DFT results

According to HSE, orthorhombic Nb(0 0 1) surface (space group Cccm) (21.6 Å film) has a vacuum work function of 4.65 eV. Measurements on Nb (bcc, Im-3m) find a work function of 4.02 eV (single crystal, (001) face).
According to HSE, a neutral gold monovacancy in tetragonal Ti2Au (space group I4/mmm) (27-atom cell, Ti-rich) (remark: doubtful: it includes the strain energy of another functional's geometry) has a formation energy of 1.07 eV.
At the HSE level, rhombohedral SrTiO3(10-11) surface (space group R-3) (8.9 Å film) shows a calculated E_g of 4.62 eV. Experiment gives bulk SrTiO3 (cubic perovskite, Pm-3m) a band gap of 3.1 eV.
At the optB88-vdW level, a neutral tin monovacancy (site 2 of 3) in tetragonal MgLa2Sn8 (space group P4/mmm) (33-atom cell) shows an electronic DOS in a window of about ±0.4 eV centered on the Fermi energy of 0.556 states/eV per atom.